| compound | symmetry | case | theory | remark | result |
|---|---|---|---|---|---|
| monoclinic HfZrTi2Si8 | Pm | tungsten replacing titanium (site 1 of 2), site fraction 1/4 | DFT-PBEsol | - | density of states within about 0.4 eV of the Fermi energy 0.367 states/eV per atom |
| orthorhombic NbIr | Pmma | platinum replacing niobium (site 2 of 2), site fraction 1/12 | DFT-r2SCAN | - | density of states within about 0.4 eV of the Fermi energy 0.704 states/eV per atom |
| trigonal Hf2Ni3CuAl2 | P3m1 | - | vdW-DF2 | - | density of states within about 0.4 eV of the Fermi energy 0.599 states/eV per atom |
| trigonal RuTlTeO6 | P312 | neutral interstitial helium atom, 27-site supercell | DFT-PBEsol | - | density of states within about 0.4 eV of the Fermi energy 0.411 states/eV per atom; spin polarization P close to the Fermi level -14.11 %; total spin moment per cell 3.649 μ_B; largest single-site spin moment (m_max) 0.839 μ_B |
| triclinic AlGe13C2 | P1 | far configuration | GFN1-xTB (tight binding) | - | density of states within about 0.4 eV of the Fermi energy 0.161 states/eV per atom |
| tetragonal Cd4FeOTe4 | I-4 | - | SCAN+rVV10 | doubtful: the run may have ended in a false, metastable or unconverged electronic or spin state | density of states within about 0.4 eV of the Fermi energy 0.279 states/eV per atom; spin polarization P close to the Fermi level -92.20 % |
| VWCr2 | P4/mmm | Bi substituting for W, 1 in 8 | DFT-HSE06 | - | density of states within about 0.4 eV of the Fermi energy 0.585 states/eV per atom |
| tetragonal ZnAl | P4/nmm | - | DFT-PBEsol | doubtful | density of states within about 0.4 eV of the Fermi energy 0.341 states/eV per atom |
| hexagonal WRh3 | P63/mmc | strontium replacing tungsten, site fraction 1/6 | DFT-r2SCAN | - | density of states within about 0.4 eV of the Fermi energy 0.694 states/eV per atom |
| rhombohedral Nb2Mn3Ge | R-3m | neutral germanium-on-niobium antisite, 24-site supercell | revTPSS | - | density of states within about 0.4 eV of the Fermi energy 0.971 states/eV per atom; spin polarization P close to the Fermi level 23.16 %; largest single-site spin moment (m_max) 1.791 μ_B |
| Ti3AgS6 | P-31c | P substituting for S, 1 in 24 | r²SCAN+SOC | - | density of states within about 0.4 eV of the Fermi energy 0.391 states/eV per atom |
| TaSn3S6Se2 | - | neutral vacant tin site (next to 6 S) in a sheet, 36-site supercell | DFT-PBEsol | - | density of states within about 0.4 eV of the Fermi energy 0.252 states/eV per atom |